Computed values

When BaSrLaRuO6 (R3) is calculated with DFT-LDA (remark: doubtful: it includes the strain energy of another functional's geometry), the energy of mixing from Ba2LaRuO6 and Sr2LaRuO6 in the R-3 structure is 8.568 meV/atom.